Computed values

1. hexagonal Mo2Si2C (P63/mmc): DFT (PBEsol) B_0 197 GPa
2. orthorhombic Sc2ZnAl (Pmma): DFT (PBEsol) B_0 83 GPa
3. hexagonal Ta3ZrC4 (P-6m2): PET-MAD-S 1.6 (machine-learned potential) B_0 237 GPa
4. tetragonal LaNbGe (P4/nmm): PET-OMat-S (machine-learned potential) B_0 52 GPa
5. tetragonal Ti4CoCu3 (P4mm): MACE-MPA-0 (machine-learned potential) B_0 150 GPa
6. tetragonal Li3CuCl4 (I-42m): DFT (r2SCAN) B_0 31 GPa
7. SnPbSi2CGe3 (Cm): PET-OMAD-S (machine-learned potential) B_0 70 GPa
8. tetragonal LaNiRuSn2 (I-4m2): MACE-MPA-0 (machine-learned potential) B_0 91 GPa
9. monoclinic ZnBr3 (C2): DFT (r2SCAN) B_0 7 GPa
10. trigonal BaBiSbO6 (P312): MACE-MPA-0 (machine-learned potential) B_0 71 GPa
11. orthorhombic Au2Cd (Immm): DFT (PBEsol) B_0 136 GPa
12. triclinic Hg2SiGePAs3 (P1): PET-OMat-S (machine-learned potential) B_0 57 GPa
13. AgCu4Sn (F-43m): DFT-LDA B_0 149 GPa
14. Cu2GaAlSe4 (I-42m): vdW-DF-cx B_0 68 GPa
15. monoclinic InCu2Ga3O6 (C2/m): MACE-MPA-0 (machine-learned potential) B_0 126 GPa
16. tetragonal Ga2MoWO8F2 (P-4m2): DFT (PBEsol) B_0 101 GPa
17. monoclinic Ag2Cd2I3Cl3 (Cm): PET-OMAD-S (machine-learned potential) B_0 23 GPa
18. cubic TiNb2V (F-43m): MACE-MPA-0 (machine-learned potential) B_0 126 GPa
19. orthorhombic Zr2PtSi2 (Immm): DFT (PBEsol) B_0 178 GPa
20. Sc2MoB6 (P6/mmm): DFT (PBEsol) B_0 242 GPa
21. tetragonal SrGaAlS4 (P4/nbm): DFT (PBEsol) B_0 39 GPa
22. Cr2CuRuNi2Ga2 (C222): DFT (PBEsol) (remark: not the ground state) B_0 185 GPa
23. MgAg2SnS4 (P-42m): DFT (PBEsol) B_0 61 GPa
24. half-Heusler TiIrSb (F-43m): hybrid DFT (HSE06) B_0 173 GPa